First-principles data

Ba4SbP (space group Cmcm)
functional: r²SCAN
average nearest-neighbor distance around P (CN = 9): 3.582 Å